DFT results

When calcium lanthanum ruthenium oxide (CaLaRu2O6) (space group Fm-3m) is calculated with BLYP, the net moment is 0.2 μB per atom.

When Al2NP (space group R3m) is calculated with LDA, the volume is 15 Å³ per atom.

When NbV intermetallic (space group Cmmm) (+2.25% shear, axes [100] and [001]) is calculated with PBE, the lowest optical phonon at the zone centre (negative if imaginary) is 141.4 cm⁻¹.

We ran PBEsol on yttrium indium scandium oxide (YInSc2O6) (space group R32) and found that its computed smallest direct gap is 2.165 eV.

When barium calcium titanium oxide (BaCaTi2O6) (space group P4mm) is calculated with PBE (remark: doubtful), the mean electron mass is 0.70 electron masses.

When Lu2Zn17 (space group R-3m) is calculated with PBEsol, the density of states within about 0.4 eV of the Fermi level is 0.226 states/eV per atom.

When Ga3NPAs (space group Cm) (+2% biaxial strain in the (001) plane) is calculated with PET-MAD-S 1.6 (machine-learned potential), the volume is 18 Å³ per atom.

We ran r2SCAN on NbMoNi6 intermetallic (space group P-6m2) and found that its volume is 12 Å³ per atom.

We ran PW91 on zirconium cadmium aluminum carbide (Zr4CdAlC2) (space group P-6m2) and found that its density of states within about 0.2 eV of the Fermi level is 0.582 states/eV per atom.

We ran r2SCAN on rubidium potassium sulfide (RbKS3) (space group Cmc2_1) and found that its hole mass (harmonic mean over directions) is 3.050 m_e.

We ran PBE on hafnium tantalum silicide (HfTaSi) (space group Amm2) (uniaxially strained by +3% along [010]) and found that its lattice constant a is 4.413 Å, its lattice constant b is 3.631 Å, its lattice constant c is 13.24 Å, its density is 12.13 g/cm³, its mean distance to the nearest neighbour is 2.786 Å and its shortest distance from Ta to its first shell of neighbours is 2.712 Å.

When TaSbO5 (space group Pmma) is calculated with vdW-DF-cx, the volume is 14 Å³ per atom.

When A15 Cr3Pt (space group Pm-3n) (initialized in the P42/mmc phase) is calculated with rVV10, the energy of formation is 0.0 eV per atom.

When tungsten molybdenum silicide (WMo2Si6) (space group C222) (uniaxial [010] strain of +1.6%, laterally clamped) is calculated with PET-OMAD-S+D3(BJ) (machine-learned potential), the energy relative to the unstrained cell is 4.333 meV/atom and the uniaxial stress, positive in tension is 6.496 GPa.

We ran PBEsol on Li2Fe2PAs (space group P4mm) (spins ferromagnetic) and found that its computed band gap is 0.0 eV.

When MnFeCoGa intermetallic (space group F-43m) is calculated with optB88-vdW, the density of states within about 0.2 eV of the Fermi level is 1.032 states/eV per atom, the mean Fermi velocity is 1.071 10⁵ m/s, the spin polarisation near the Fermi level is 90.18 % and the largest spin moment on one atom is 2.477 μB.